r2SCAN+rVV10 with HSE06 band edges gives Fm-3m ThP(100) on Pnma LaInO3(001) (remark: this method failed a lab check: a barrier's change between two metals on one substrate) a barrier height Φ<sub>Bn</sub> of 0.88 eV and a barrier height Φ<sub>Bp</sub> of 3.47 eV.

r2SCAN+rVV10 predicts that P63/mmc BN(0001) on Fm-3m Cu(111) (remark: an idealized interface; this method failed its lab check) has an ion-relaxed inverse interfacial capacitance C<sub>i</sub>⁻¹ of -1.9 m²/F and an excess equivalent oxide thickness Δt<sub>eq</sub> with ions relaxed in the field of -0.7 angstrom.